crystal	space group	experiment	method	formation energy [eV/atom]
Nd2MoO6	C2/c	-	DFT-r2SCAN	-3.14
RuOCl2	Immm	-	HSE06+D3	-0.86
ordered Hg0.5Cd0.5Sb0.5P1.5	P41	-	DFT-r2SCAN	-0.01
OsSc2C2	Pnma	-	r²SCAN+rVV10	-0.57
Al3AsS3	Cm	-	r²SCAN+rVV10	-1.03
GeSbTe	P-3m1	-	r²SCAN+rVV10	-0.02
In3Te2Se2	C2/m	-	r²SCAN+rVV10	-0.51
NiFeSi4	I41/amd	-	DFT-r2SCAN	-0.29
Cu3TiTe3I	R3m	-	r²SCAN+rVV10	-0.41
NpGd2O6	Immm	-	r²SCAN+U	-3.47
GaBeAsTe	P3m1	-	r²SCAN+rVV10	-0.42
ordered Cd0.5Zn0.5S	P-4m2	-	DFT-r2SCAN	-0.88
Ti2ScB6	P6/mmm	-	DFT-r2SCAN	-1.04
Pb4S7	C2	-	optB86b-vdW	-0.41
γ-Ti3O5	C2/c	Ti3O5 (C2/m): formation enthalpy -2450 kJ/mol, or -3.18 eV/atom (298 K)	r²SCAN+U	-3.21
Y2Ir3Cu	P4332	-	DFT-r2SCAN	-0.78
Cu3Nb4ZrSc	Fmmm	-	DFT-r2SCAN	0.04
TiTa2N3	P63/mmc	-	DFT-r2SCAN	-1.50
NaCu3TiSe4	P-43m	-	DFT-HSE06	-0.85
Ga3Ge2As2	Cm	-	DFT-PBEsol	-0.13
ordered Mg0.4Zn0.6TiO3	Cc	-	r²SCAN+U	-2.88
Sn2GaGe2	I41/amd	-	r²SCAN+rVV10	0.08
α-NbO2	-	formation enthalpy -2.751 eV/atom (298 K)	DFT-r2SCAN	-2.79
Ra6TmAcB6O18	R-3	-	DFT-r2SCAN	-3.05
InAuZr	F-43m	-	HSEsol	-0.61
Ru2TiLi	Fm-3m	-	DFT-r2SCAN	-0.18
ordered Mg0.5Cd0.5Sn0.5Ge0.5P2	I-4	-	DFT-HSE06	-0.27
PtY2Te2	R-3m	-	DFT-r2SCAN	-1.22
TiGe2N4	R-3m	-	HSE06+D3	-0.62
SnNiTh	Pnma	-	DFT-r2SCAN	-0.59
Ho3AsSeS	Imm2	-	r²SCAN+rVV10	-2.09
GaZnPS	P3m1	-	DFT-r2SCAN	-0.73